Calculated properties

## NaCdI3 [R-3, #148], ε_biax = -1% in the (0001) plane
PBEsol+D3(BJ) results
remark: doubtful
hole mass (harmonic mean over directions): 0.984 m_e

## Kr [P63/mmc, #194], at 4 GPa
r2SCAN+rVV10 results
hole mass (harmonic mean over directions): 1.233 m_e